Crystal, Space group, Case, Theory, Remark, Result
"hydroxylated monoclinic HfO2(-111), with 2.3 terminal OH and 2.3 bridging OH per nm²", -, "C atom (bonded to 2 H, C and Al; C-C 1.54 Å, C-Al 1.98 Å) of intact adsorbed AlEt3, coverage 0.76 per nm²", HSE06 ΔSCF on r2SCAN+rVV10 geometries, not checked against measurements; a bond of the surface opens, "core-level C 1s binding-energy shift (relative to C bonded to 2 H, C and Al in gaseous AlEt3) -1.35 eV"
α-Al2O3, R-3c, "C on Al's site next to C on Al's site, charge -2, atom: C with 1 C at 1.31 Å and 2 O at 1.32 to 1.42 Å, part of the defect", r2SCAN ΔSCF, "such values missed their lab check; less sure, as charge may have moved towards the hole", core-level C 1s binding-energy shift (relative to C on Al's site at charge +1) -5.66 eV; final-state (screening) part of the C 1s shift (relative to C on Al's site at charge +1) -0.14 eV
"dehydrated a-SiO₂ (strained, exposed Si sites, 1.4 free OH nm⁻²)", -, "C atom (in C4H10Ga; bonded to 3 H and C; one of 2 alike) of reacted GaEt3 (split into C4H10Ga (on O) and C2H5 (on Si)), adsorption density 0.69 nm⁻²", r2SCAN ΔSCF on r2SCAN+rVV10 geometries, "not checked against measurements; one small patch, and a learned potential made the glass; the surface is metastable, as it has a lower form; other products may be lower", core-level C 1s binding-energy shift (relative to C bonded to 3 H and C in gaseous GaEt3) -0.07 eV; initial-state part of the C 1s shift (relative to C bonded to 3 H and C in gaseous GaEt3) 0.57 eV; final-state (screening) part of the C 1s shift (relative to C bonded to 3 H and C in gaseous GaEt3) -0.64 eV
Ir(111)-(2×2) with 0.25 ML of O in fcc sites, -, "C atom (bonded to 3 H and C) of intact adsorbed EtSH, adsorption density 0.98 nm⁻²", r2SCAN ΔSCF on r2SCAN+rVV10 geometries, not checked against measurements; the hole is probably overscreened in this small cell, "core-level C 1s binding-energy shift (relative to C bonded to 3 H and C in gaseous EtSH, after adding the adsorbate-free surface's work function) -0.01 eV; final-state (screening) part of the C 1s shift (relative to C bonded to 3 H and C in gaseous EtSH, after adding the adsorbate-free surface's work function) -1.46 eV"
clean Co(0001) surface, -, "C atom (in C7H10Pt; bonded to H and 2 C; one of 2 alike) of reacted Pt(MeCp)Me3 (split into C7H10Pt (on Co) and 2 × CH3 (on Co)), adsorption density 1.19 nm⁻²", PBEsol ΔSCF on r2SCAN+rVV10 geometries, not checked against measurements; other products may be lower, "core-level C 1s binding-energy shift (relative to C bonded to H, 2 C and Pt in gaseous Pt(MeCp)Me3, 1.42, 1.43 and 2.33 Å from its heavy neighbours, after adding the adsorbate-free surface's work function) -1.26 eV"
bare (010) β-Ga₂O₃, -, "C atom (in C2H3O2; bonded to 3 H and C) of reacted acetic acid (split into C2H3O2 (on Ga) and H (on O)), adsorption density 0.73 nm⁻²", HSE06 ΔSCF on r2SCAN+rVV10 geometries, "not checked against measurements; the surface is metastable, as it has a lower form; other products may be lower", core-level C 1s binding-energy shift (relative to C bonded to 3 H and C in gaseous AcOH) 0.04 eV
(111) surface of TiN with a full oxygen overlayer where the next nitrogen layer would lie and hydrogen on every third oxygen atom, -, "C atom (bonded to 3 H and Al; one of 3 alike) of intact adsorbed AlMe3, adsorption density 1.08 nm⁻²", PBEsol ΔSCF on r2SCAN+rVV10 geometries, not checked against measurements; an idealized termination; the hole is probably overscreened in this small cell, "core-level C 1s binding-energy shift (relative to C bonded to 3 H and Al in gaseous AlMe3, after adding the adsorbate-free surface's work function) -2.34 eV"
4H-SiC with SiO₂ films on its polar faces (model 2), -, C atom (bonded to 4 Si at 1.88 to 1.90 Å; 6.4 Å into the 4H-SiC from the interface at the Si face (0001) of 4H-SiC) in a stack, PBEsol ΔSCF on HSE06 geometries, atoms' shifts narrowly missed their lab check; one small model of the interface, core-level C 1s binding-energy shift (relative to the mean line inside the 4H-SiC) -0.01 eV; initial-state part of the C 1s shift (relative to the mean line inside the 4H-SiC) -0.01 eV; final-state (screening) part of the C 1s shift (relative to the mean line inside the 4H-SiC) 0.00 eV
clean Ru(0001) surface, -, "C atom (bonded to 2 H and C, and to 3 Ru of the surface) of intact adsorbed (2,4-dimethylpentadienyl)(ethylcyclopentadienyl)ruthenium, adsorption density 0.99 nm⁻²", PBEsol ΔSCF on r2SCAN+rVV10 geometries, "not checked against measurements; partly dissociated, with a bond stretched by over 18%", "core-level C 1s binding-energy shift (relative to C bonded to 2 H, C and Ru in gaseous Ru(EtCp)(dmpd), after adding the adsorbate-free surface's work function) 0.91 eV"
bare a-InGaZnO₄, -, "C atom (bonded to 3 C and Pt) of intact adsorbed Pt(MeCp)Me3, adsorption density 0.86 nm⁻²", PBEsol ΔSCF on r2SCAN+rVV10 geometries, "not checked against measurements; one small patch, and a learned potential made the glass", core-level C 1s binding-energy shift (relative to C bonded to 3 C and Pt in gaseous Pt(MeCp)Me3) 0.39 eV
clean m-ZrO₂(1̄11), -, "C atom (bonded to H, 2 C and Ru, and to Zr of the surface) of intact adsorbed Ru(EtCp)2, adsorption density 0.75 nm⁻²", r2SCAN ΔSCF on r2SCAN+rVV10 geometries, not checked against measurements, "core-level C 1s binding-energy shift (relative to C bonded to H, 2 C and Ru in gaseous Ru(EtCp)2, 1.43, 1.43 and 2.18 Å from its heavy neighbours) -0.05 eV; initial-state part of the C 1s shift (relative to C bonded to H, 2 C and Ru in gaseous Ru(EtCp)2, 1.43, 1.43 and 2.18 Å from its heavy neighbours) 1.03 eV; final-state (screening) part of the C 1s shift (relative to C bonded to H, 2 C and Ru in gaseous Ru(EtCp)2, 1.43, 1.43 and 2.18 Å from its heavy neighbours) -1.08 eV"
clean (110)-oriented RuAl surface, -, "C atom (in C4H10AlO; bonded to 3 H and C; one of 2 alike) of reacted AlMe2(OiPr) (split into C4H10AlO (on Al and Ru) and CH3 (on Ru)), adsorption density 1.00 nm⁻²", PBEsol ΔSCF on r2SCAN+rVV10 geometries, not checked against measurements; other products may be lower, "core-level C 1s binding-energy shift (relative to C bonded to 3 H and C in gaseous AlMe2(OiPr), after adding the adsorbate-free surface's work function) -0.88 eV"
clean Mo(110) surface, -, "C atom (bonded to 3 H and N, and to Mo of the surface) of intact adsorbed Ta(NMe2)5, adsorption density 0.89 nm⁻²", RPBE ΔSCF on r2SCAN+rVV10 geometries, "not checked against measurements; partly dissociated, with a bond stretched by over 18%; at best metastable, as a reacted form is lower", "core-level C 1s binding-energy shift (relative to C bonded to 3 H and N in gaseous Ta(NMe2)5, after adding the adsorbate-free surface's work function) -0.73 eV"
4H-silicon carbide, #186, "complex of interstitial H and a C-on-Si antisite, 4H polytype, charge +1, on the Si site with 4 C at 1.88 to 1.89 Å, atom: C with 3 C at 1.53 to 1.54 Å, part of the defect", r2SCAN ΔSCF, "such values missed their lab check; less sure, as charge may have moved towards the hole", core-level C 1s binding-energy shift (relative to the mean over C's sites in the perfect crystal) 3.84 eV; final-state (screening) part of the C 1s shift (relative to the mean over C's sites in the perfect crystal) -0.60 eV
clean W(110) surface, -, "C atom (bonded to O and 2 C, and to W of the surface) of intact adsorbed acetone, adsorption density 0.88 nm⁻²", PBEsol ΔSCF on r2SCAN+rVV10 geometries, not checked against measurements, "core-level C 1s binding-energy shift (relative to C bonded to O and 2 C in gaseous acetone, after adding the adsorbate-free surface's work function) -3.51 eV"
"CoSi₂(111) (bare, Si-Co-Si termination)", -, "C atom (bonded to H and 2 C, and to Si and Co of the surface) of intact adsorbed MgCp2, adsorption density 0.91 nm⁻²", r2SCAN ΔSCF on r2SCAN+rVV10 geometries, "not checked against measurements; partly dissociated, with a bond stretched by over 18%", "core-level C 1s binding-energy shift (relative to C bonded to H, 2 C and Mg in gaseous MgCp2, after adding the adsorbate-free surface's work function) -0.14 eV; initial-state part of the C 1s shift (relative to C bonded to H, 2 C and Mg in gaseous MgCp2, after adding the adsorbate-free surface's work function) 2.52 eV; final-state (screening) part of the C 1s shift (relative to C bonded to H, 2 C and Mg in gaseous MgCp2, after adding the adsorbate-free surface's work function) -2.66 eV"
clean Cu(111) surface, -, "C atom (in C4H13AlN; bonded to 2 H, N and C) of reacted AlH3(NEtMe2) (split into C4H13AlN (on Cu) and H (on Cu)), adsorption density 1.14 nm⁻²", RPBE ΔSCF on r2SCAN+rVV10 geometries, not checked against measurements; other products may be lower; the hole is probably overscreened in this small cell, "core-level C 1s binding-energy shift (relative to C bonded to 2 H, N and C in gaseous AlH3(NEtMe2), after adding the adsorbate-free surface's work function) -0.98 eV"
clean (110)-oriented NiAl surface, -, "C atom (bonded to H and 2 C; one of 5 alike) of intact adsorbed aniline, adsorption density 1.08 nm⁻²", RPBE ΔSCF on r2SCAN+rVV10 geometries, not checked against measurements, "core-level C 1s binding-energy shift (relative to C bonded to H and 2 C in gaseous aniline, 1.39 and 1.39 Å from its heavy neighbours, after adding the adsorbate-free surface's work function) -0.73 eV"
pristine (010) facet of Pnma NiSi (smallest lattice constant b), -, "C atom (bonded to 3 H and N) of intact adsorbed HNEtMe, adsorption density 0.89 nm⁻²", r2SCAN ΔSCF on r2SCAN+rVV10 geometries, "not checked against measurements; the thin slab distorts; the surface is metastable, as it has a lower form", "core-level C 1s binding-energy shift (relative to C bonded to 3 H and N in gaseous HNEtMe, after adding the adsorbate-free surface's work function) -0.16 eV; initial-state part of the C 1s shift (relative to C bonded to 3 H and N in gaseous HNEtMe, after adding the adsorbate-free surface's work function) 2.12 eV; final-state (screening) part of the C 1s shift (relative to C bonded to 3 H and N in gaseous HNEtMe, after adding the adsorbate-free surface's work function) -2.28 eV"
clean (101̄0)-oriented AlN surface, -, "C atom (bonded to H, O and 2 C) of intact adsorbed iPrOH, adsorption density 1.08 nm⁻²", r2SCAN ΔSCF on r2SCAN+rVV10 geometries, "not checked against measurements; at best metastable, as a reacted form is lower", "core-level C 1s binding-energy shift (relative to C bonded to H, O and 2 C in gaseous iPrOH) 0.04 eV; initial-state part of the C 1s shift (relative to C bonded to H, O and 2 C in gaseous iPrOH) 1.47 eV; final-state (screening) part of the C 1s shift (relative to C bonded to H, O and 2 C in gaseous iPrOH) -1.43 eV"
hydroxylated anatase TiO₂(001) surface (4.7 terminal OH/nm²), -, "C atom (in C2H5Zn; bonded to 3 H and C) of the adsorbed product of the step O-H* + ZnEt2 → O-ZnEt* + C2H6, adsorption density 0.78 nm⁻²", r2SCAN ΔSCF on r2SCAN+rVV10 geometries, not checked against measurements; the real surface's full reconstruction is left out; the product may have lower forms, core-level C 1s binding-energy shift (relative to C bonded to 3 H and C in gaseous ZnEt2) -0.77 eV; initial-state part of the C 1s shift (relative to C bonded to 3 H and C in gaseous ZnEt2) 0.14 eV; final-state (screening) part of the C 1s shift (relative to C bonded to 3 H and C in gaseous ZnEt2) -0.91 eV